Simulation summary

Sc3AsSeS (Imm2), -0.5% biaxial strain in the (001) plane by HSE12s -> calculated energy band gap 0.00 eV
NiCo3Pt (No. 160), +0.75% uniaxial strain parallel to [010] by HSE06 -> calculated energy band gap 0.00 eV
GeGaBiSe (P3m1) by HSE06+D3(BJ) -> calculated energy band gap 0.47 eV
MoV2O8 (No. 35), uniaxial [100] strain of +1.5%, laterally clamped by PBEsol -> calculated energy band gap 0.76 eV
Ga2Pd4Mg3 (No. 164), (0001) plane strained biaxially by +1.2% by HSE06 -> calculated energy band gap 0.00 eV
GaRh3Ge2 (No. 191) by HSE03 -> calculated energy band gap 0.00 eV
ordered Ga0.875Al0.125Te0.125Se0.875 (No. 156), P = 2 GPa by r2SCAN+D3(BJ) -> calculated energy band gap 0.93 eV
InPtCoMg (No. 123) by r2SCAN -> calculated energy band gap 0.00 eV
SrPbZn2O2S2 (P3m1), +1.2% uniaxial strain along [11-20] by DD-r2SCANH -> calculated energy band gap 3.73 eV
ReMoNb2Se8 (No. 156), (0001) plane strained biaxially by -2% by MN12-SX -> calculated energy band gap 0.00 eV
Be2Hg2ZnTe5 (I-4m2) by PBEsol -> calculated energy band gap 0.61 eV
Ru2CaS5O (No. 8) by M11-L -> calculated energy band gap 0.00 eV